Simulation summary

With HSE06+D3(BJ), we obtain for NbPt₂SSe₅ in P3m1 a density of states within about 0.2 eV of the Fermi level of 0.242 states/eV per atom.

With AM05, we obtain for V₂PdCu in P4/mmm a density of states within about 0.2 eV of the Fermi level of 0.987 states/eV per atom and a mean Fermi velocity of 3.121 10⁵ m/s.

Calculations on TaNiGa in Cmcm with GGA-PBEsol yield a density of states within about 0.2 eV of the Fermi level of 0.430 states/eV per atom and an energy relative to the F-43m structure of 40.28 meV/atom.

With vdW-DF3-opt2, we obtain for HfMn2As2 in I4/mmm a density of states within about 0.2 eV of the Fermi level of 0.797 states/eV per atom.

Calculations on Sc₄Ag₂ZnAl in R3̄m with r²SCAN yield a density of states within about 0.2 eV of the Fermi level of 0.728 states/eV per atom, a shear modulus (Hill average) of 36.00 GPa, a Young's modulus (Hill average) of 94.66 GPa, an elastic constant C11 of 149.9 GPa, an elastic constant C12 of 62.26 GPa and an elastic constant C13 of 43.29 GPa.

With r2SCAN+SOC, we obtain for ZnAl₅ in Cmmm (fixed ZnGa₅ cell) a density of states within about 0.2 eV of the Fermi level of 0.376 states/eV per atom.

With r²SCAN, we obtain for Ti2VRuN4 in P-6m2 (on the lattice of Ti2ZrRuN4) a density of states within about 0.2 eV of the Fermi level of 0.508 states/eV per atom.

With rev-vdW-DF2, we obtain for A15 Mo3Ge in Pm-3n (remark: doubtful) a density of states within about 0.2 eV of the Fermi level of 0.461 states/eV per atom.